DFT results

- bulk HfF4 in C2/c, etch reaction HfF4(s) + 3 HI(g) → HfFI3(g) + 3 HF(g): ωB97M-V//r2SCAN+rVV10 (remark: only r2SCAN+rVV10 has a lab check's verdict) overall reaction energy, normalized per atom removed 3.78 eV
- fluorinated anatase TiO2(101) (10.3 F nm⁻²), reaction Ti* + 4 F* + Al(CH3)3(g) → Ti vacancy + TiF3(CH3)(g) + AlF(CH3)2(g) at a top Ti atom (originally bonded to 4 O and 2 F), simulation cell with a 1.16 nm² cross-section parallel to the surface: HSE06-D3(BJ)//r2SCAN+rVV10 (remark: r2SCAN+rVV10 missed its lab check on which materials etch) overall reaction energy, normalized per atom removed 3.53 eV
- amorphous HfF4, reaction Hf* + 4 F* + 2 Al(CH3)3(g) → Hf vacancy + HfF2(CH3)2(g) + 2 AlF(CH3)2(g) at a top Hf atom (originally bonded to 6 F), simulation cell with a 1.39 nm² cross-section parallel to the surface: rev-vdW-DF2//r2SCAN+rVV10 (remark: r2SCAN+rVV10 missed its lab check on which materials etch; one site of one small amorphous model) overall reaction energy, normalized per atom removed 2.59 eV
- bulk SnF4 in I4/mmm, etch reaction SnF4(s) + Hhfac(g) → SnF3(hfac)(g) + HF(g): RPBE//r2SCAN+rVV10 (remark: only r2SCAN+rVV10 has a lab check's verdict) overall reaction energy, normalized per atom removed 0.43 eV
- fluorinated β-Ga2O3 (010) surface with an F coverage of 11.6 nm⁻², reaction Ga* + 3 F* + Hacac(g) → Ga vacancy + GaF2(acac)(g) + HF(g) at a top Ga atom (originally bonded to 3 F and 2 O), simulation cell with a 1.37 nm² cross-section parallel to the surface: RPBE//r2SCAN+rVV10 (remark: r2SCAN+rVV10 missed its lab check on which materials etch; the surface is metastable, as it has a lower form) overall reaction energy, normalized per atom removed 1.48 eV
- amorphous AlF3, reaction Al* + 3 F* + SiCl4(g) → Al vacancy + AlF2Cl(g) + SiFCl3(g) at a top Al atom (originally bonded to 5 F), simulation cell with a 1.39 nm² cross-section parallel to the surface: ωB97M-V//r2SCAN+rVV10 (remark: r2SCAN+rVV10 missed its lab check on which materials etch; one site of one small amorphous model) overall reaction energy, normalized per atom removed 3.89 eV
- fluorinated (10-10) facet of wurtzite-phase ZnO carrying 11.9 F per square nanometre, reaction Zn* + 2 F* + SiBr4(g) → Zn vacancy + ZnFBr(g) + SiFBr3(g) at a top Zn atom (originally bonded to 4 F and 1 O), simulation cell with a 1.34 nm² cross-section parallel to the surface: RPBE//r2SCAN+rVV10 (remark: r2SCAN+rVV10 missed its lab check on which materials etch; the surface is metastable, as it has a lower form) overall reaction energy, normalized per atom removed 0.16 eV
- β-ZrF4(100), reaction Zr* + 4 F* + PMe3(g) → Zr vacancy + ZrF4(PMe3)(g) at a top Zr atom (originally bonded to 6 F), 1.54 nm² cell: HSE06-D3(BJ)//r2SCAN+rVV10 (remark: not checked against measurements) overall reaction energy, normalized per atom removed 2.19 eV
- bulk Ru in P63/mmc, etch reaction Ru(s) + 3 HCOOH(g) → Ru(HCOO)3(g) + 1.5 H2(g): rev-vdW-DF2//r2SCAN+rVV10 (remark: only r2SCAN+rVV10 has a lab check's verdict) overall reaction energy, normalized per atom removed 2.62 eV
- amorphous AlOF, reaction Al* + 3 F* + 3 H(Me2amd)(g) → Al vacancy + Al(Me2amd)3(g) + 3 HF(g) (Me2amd = N,N'-dimethylacetamidinate) at a top Al atom (originally bonded to 4 F and 2 O), in a rebuilt form of the surface, 1.39 nm² cell: HSE06-D3(BJ)//r2SCAN+rVV10 (remark: r2SCAN+rVV10 missed its lab check on which materials etch; one site of one small amorphous model) overall reaction energy, normalized per atom removed 6.01 eV
- amorphous GaF3, reaction Ga* + 3 F* + 2 Hacac(g) → Ga vacancy + GaF(acac)2(g) + 2 HF(g) at a top Ga atom (originally bonded to 5 F), simulation cell with a 1.39 nm² cross-section parallel to the surface: r2SCAN+rVV10 (remark: this method missed its lab check on which materials etch; one site of one small amorphous model) overall reaction energy, normalized per atom removed 1.97 eV
- InF3(01-12), reaction In* + 3 F* + 2 PMe3(g) → In vacancy + InF3(PMe3)2(g) at a top In atom (originally bonded to 6 F), 1.17 nm² cell: HSE06-D3(BJ)//r2SCAN+rVV10 (remark: not checked against measurements) overall reaction energy, normalized per atom removed 2.10 eV
- CoCl2(10-14) with a single CoCl2 unit added, reaction Co* + 2 Cl* + TMEDA(g) → CoCl2(TMEDA)(g) (TMEDA = tetramethylethylenediamine) at the added Co atom (originally bonded to 4 Cl), simulation cell with a 1.49 nm² cross-section parallel to the surface: r2SCAN+rVV10 (remark: not checked against measurements) overall reaction energy, normalized per atom removed -0.97 eV
- bulk solid phase of MgO in Fm-3m, etch reaction MgO(s) + 2 Hhfac(g) → Mg(hfac)2(g) + H2O(g): HSE06-D3(BJ)//r2SCAN+rVV10 (remark: only r2SCAN+rVV10 has a lab check's verdict) overall reaction energy, normalized per atom removed 0.26 eV
- fluorinated (-111) surface of monoclinic HfO2 with 18.3 F atoms per nm², reaction Hf* + 4 F* + Si(CH3)3(OCH3)(g) → Hf vacancy + HfF3(OCH3)(g) + SiF(CH3)3(g) at a top Hf atom (originally bonded to already come out onto the surface, 6.3 Å from its site, and has 6 F), surface: rebuilt, cell area: 1.31 nm²: rev-vdW-DF2//r2SCAN+rVV10 (remark: r2SCAN+rVV10 missed its lab check on which materials etch; the surface has many rebuilt forms, and lower ones may exist; the surface is metastable, as it has a lower form) overall reaction energy, normalized per atom removed 2.08 eV
- surface-fluorinated α-Al2O3(0001), 15.3 F nm⁻², reaction Al* + 3 F* + 2 CH4(g) → Al vacancy + AlF(CH3)2(g) + 2 HF(g) at a top Al atom (originally bonded to 3 O and 3 F), simulation cell with a 1.37 nm² cross-section parallel to the surface: ωB97M-V//r2SCAN+rVV10 (remark: r2SCAN+rVV10 missed its lab check on which materials etch) overall reaction energy, normalized per atom removed 8.34 eV
- Mo(110) with an adatom, reaction Mo* + HCOOH(g) → Mo(HCOO)(g) + 0.5 H2(g) at the added Mo atom (originally bonded to 4 Mo), 1.75 nm² cell: r2SCAN+rVV10 (remark: not checked against measurements) overall reaction energy, normalized per atom removed 4.01 eV
- fluorinated rutile SnO2(110), with 9.3 F per nm², reaction Sn* + 4 F* + CH3OH(g) → Sn vacancy + SnF3(OCH3)(g) + HF(g) at a top Sn atom (originally bonded to 5 O and 1 F), 1.29 nm² cell: HSE06-D3(BJ)//r2SCAN+rVV10 (remark: r2SCAN+rVV10 missed its lab check on which materials etch; sensitive to the slab's thickness) overall reaction energy, normalized per atom removed 5.93 eV
- MgF2(110), reaction Mg* + 2 F* + CH4(g) → Mg vacancy + MgF(CH3)(g) + HF(g) at a top Mg atom (originally bonded to 5 F), 1.58 nm² cell: rev-vdW-DF2//r2SCAN+rVV10 (remark: r2SCAN+rVV10 missed its lab check on which materials etch) overall reaction energy, normalized per atom removed 7.38 eV
- LaF3(0001), reaction La* + 3 F* + 3 HCOOH(g) → La vacancy + La(HCOO)3(g) + 3 HF(g) at a top La atom (originally bonded to 9 F), simulation cell with a 1.33 nm² cross-section parallel to the surface: rev-vdW-DF2//r2SCAN+rVV10 (remark: r2SCAN+rVV10 missed its lab check on which materials etch) overall reaction energy, normalized per atom removed 5.28 eV
- bulk solid phase of ScF3 in Pm-3m, etch reaction ScF3(s) + 2 CH3OH(g) → ScF(OCH3)2(g) + 2 HF(g): RPBE//r2SCAN+rVV10 (remark: only r2SCAN+rVV10 has a lab check's verdict) overall reaction energy, normalized per atom removed 3.58 eV
- δ-ZnCl2(100), reaction Zn* + 2 Cl* + 2 NMe3(g) → Zn vacancy + ZnCl2(NMe3)2(g) at a top Zn atom (originally bonded to 4 Cl), 1.82 nm² cell: HSE06-D3(BJ)//r2SCAN+rVV10 (remark: not checked against measurements) overall reaction energy, normalized per atom removed 0.56 eV
- bulk Cu in Fm-3m, etch reaction Cu(s) + 2 HCl(g) + PMe3(g) → CuCl2(PMe3)(g) + H2(g): r2SCAN+rVV10 overall reaction energy, normalized per atom removed -0.46 eV
- fluorinated (-111) surface of monoclinic HfO2 with 18.3 F atoms per nm², reaction Hf* + 4 F* + 4 HBr(g) → Hf vacancy + HfBr4(g) + 4 HF(g) at a top Hf atom (originally bonded to already come out onto the surface, 6.3 Å from its site, and has 6 F), surface: rebuilt, cell area: 1.31 nm²: ωB97M-V//r2SCAN+rVV10 (remark: r2SCAN+rVV10 missed its lab check on which materials etch; the surface has many rebuilt forms, and lower ones may exist; the surface is metastable, as it has a lower form) overall reaction energy, normalized per atom removed 3.72 eV
- bulk solid phase of CuCl2 in C2/m, etch reaction CuCl2(s) + 2 HI(g) → CuI2(g) + 2 HCl(g): RPBE//r2SCAN+rVV10 (remark: only r2SCAN+rVV10 has a lab check's verdict) overall reaction energy, normalized per atom removed -0.33 eV
- ZnF2(110), reaction Zn* + 2 F* + 2 Al(CH3)3(g) → Zn vacancy + Zn(CH3)2(g) + 2 AlF(CH3)2(g) at a top Zn atom (originally bonded to 5 F), simulation cell with a 1.65 nm² cross-section parallel to the surface: RPBE//r2SCAN+rVV10 (remark: r2SCAN+rVV10 missed its lab check on which materials etch) overall reaction energy, normalized per atom removed -0.60 eV
- bulk solid phase of SrF2 in Fm-3m, etch reaction SrF2(s) + Hacnac(g) → SrF(acnac)(g) + HF(g) (acnac = 4-iminopent-2-en-2-olate): ωB97M-V//r2SCAN+rVV10 (remark: only r2SCAN+rVV10 has a lab check's verdict) overall reaction energy, normalized per atom removed 4.52 eV
- YF3(010), reaction Y* + 3 F* + Sn(acac)2(g) → Y vacancy + YF2(acac)(g) + SnF(acac)(g) at a top Y atom (originally bonded to 8 F), simulation cell with a 1.66 nm² cross-section parallel to the surface: ωB97M-V//r2SCAN+rVV10 (remark: r2SCAN+rVV10 missed its lab check on which materials etch) overall reaction energy, normalized per atom removed 5.62 eV
- MnCl2(10-14), reaction Mn* + 2 Cl* + 2 Hhfac(g) → Mn vacancy + Mn(hfac)2(g) + 2 HCl(g) at a top Mn atom (originally bonded to 5 Cl), 1.58 nm² cell: ωB97M-V//r2SCAN+rVV10 (remark: r2SCAN+rVV10 missed its lab check on which materials etch) overall reaction energy, normalized per atom removed 2.54 eV
- bulk solid phase of CdF2 in Fm-3m, etch reaction CdF2(s) + HCl(g) → CdFCl(g) + HF(g): r2SCAN+rVV10 overall reaction energy, normalized per atom removed 2.47 eV
- bulk solid phase of CuO in P21/c, etch reaction CuO(s) + 2 Hacac(g) → Cu(acac)2(g) + H2O(g): RPBE//r2SCAN+rVV10 (remark: only r2SCAN+rVV10 has a lab check's verdict; r2SCAN+rVV10 distorts this crystal's cell) overall reaction energy, normalized per atom removed -0.29 eV
- fluorine-terminated bixbyite-type Y2O3(111) with a F surface density of 3.1 nm⁻², reaction Y* + 3 F* + 2 HCl(g) → Y vacancy + YFCl2(g) + 2 HF(g) at a top Y atom (originally bonded to 3 O and 3 F), simulation cell with a 1.94 nm² cross-section parallel to the surface: RPBE//r2SCAN+rVV10 (remark: r2SCAN+rVV10 missed its lab check on which materials etch) overall reaction energy, normalized per atom removed 6.24 eV